{"compound": "Si dangling bond with two N and one O back bonds near the Si(001)/Si4O5N2 interface", "system": "1.9 Å into the amorphous Si4O5N2 from interface 1, total charge 0, reaction: Si• + NH3 → Si-NH2 + H", "method": "LC-ωPBE", "remark": "one path at one site in one model; the bonds that change differ from those named; the released atom ends up bonded, not free; not checked against measurements", "reverse barrier [eV]": 1.56}
{"compound": "oxygen atom at a regular site near the amorphous HfO2/amorphous In3GaZn2O8 interface", "system": "5.5 Å into the amorphous HfO2 from interface 1, total charge +1, reaction: O-H → H on another O, sought towards the channel's middle", "method": "HISS", "remark": "one path at one site in one model; the products have a lower arrangement; not checked against measurements", "reverse barrier [eV]": 0.24, "energy difference between final and initial states, E_f − E_i [eV]": 0.14}